Task: estimate the HSE06 on r2SCAN geometries result for an In atom (neighbours O at 2.06, 2.15 and 2.21 Å; nearest metal In at 3.29 Å; 2.86 Å from the defect) with the most spin in its sphere at an O vacancy holding one H (charge 0; as H on metal; the missing O was bonded to 2 In and 1 Ga; nearest metals Ga at 1.9 Å, In at 2.3 Å, In at 2.4 Å, In at 2.9 Å and Ga at 3.2 Å) in amorphous InGaZnO4 with a low mass density of 5.24 g cm⁻³ (remark: a learned potential made the glass; this form is never the stable one in HSE06).
Answer: s contribution to the local spin moment in the PAW sphere 0.241 electrons, l = 1 projected spin population in the atom's PAW augmentation sphere 0.046 electrons and d spin density integrated over the atom's PAW sphere 0.008 electrons

Task: estimate the r2SCAN result for an O atom (neighbours Ga at 1.83 Å (which has 3 O), Ga at 1.88 Å (4 O), Zn at 2.17 Å (4 O); 3.16 Å from the defect) at an O vacancy holding one H (charge 0; as H on metal; the missing O was bonded to 2 Ga and 2 Zn; nearest metals Ga at 1.8 Å, Ga at 2.0 Å, Zn at 2.1 Å, Zn at 2.7 Å and Zn at 2.8 Å) in amorphous gallium-zinc oxide (2:1 Ga:Zn) (remark: a learned potential made the glass; this form is never the stable one in HSE06).
Answer: s contribution to the local spin moment in the PAW sphere 0.006 electrons and l = 1 projected spin population in the atom's PAW augmentation sphere 0.032 electrons